{"formula": "Y3Sb2P", "sg": "Immm", "xc": "PW91", "remark": "doubtful: it includes the strain energy of another functional's geometry", "energy of formation [eV per atom]": -1.32}
{"formula": "tetragonal CoAg", "sg": "#123", "xc": "DFT (PBEsol)", "density [g/cm³]": 10.11, "mean distance to the nearest neighbour [Å]": 2.641, "mean distance from Ag to its 12 nearest neighbours [Å]": 2.687, "mean distance from Co to its 12 nearest neighbours [Å]": 2.687}